First-principles data

compound; symmetry; method; elastic constant C44 [GPa]; Poisson's ratio (Hill average); longitudinal speed of sound in a polycrystal [km/s]; transverse speed of sound in a polycrystal [km/s]; elastic Debye temperature [K]
InPd₂Au; P3̄m1; PET-MAD-S 1.6 (machine-learned potential); 56.18; 0.372; 3.650; 1.649; 214.2